First-principles data

| Compound | Symmetry | Case | expt. | Method | Remark | Result |
|---|---|---|---|---|---|---|
| rhombohedral Al2PAs | R3m | - | - | r2SCAN+rVV10 | - | directionally averaged hole effective mass (harmonic mean) 0.336 m₀ |
| zinc-blende GaAs | F-43m | -1% biaxial strain in the (110) plane | unstrained GaAs (F-43m): hole mass = 0.45 m_e (valence band mass) | GGA-PBE | doubtful: the gap is so narrow that the bands may be inverted | directionally averaged hole effective mass (harmonic mean) 0.041 m₀ |
| ZrSn3S8 | - | ultrathin sheet, -1.5% uniaxial strain in its plane, at right angles to a shortest lattice vector | - | GGA-PBE | - | directionally averaged hole effective mass (harmonic mean) 0.386 m₀; elastic strain energy 1.878 meV per atom; in-plane uniaxial stress (+ tensile, − compressive) -0.907 N/m |
| tetragonal Zr2GeSiO8 | I-4 | - | - | GGA-PBEsol | - | directionally averaged hole effective mass (harmonic mean) 1.540 m₀ |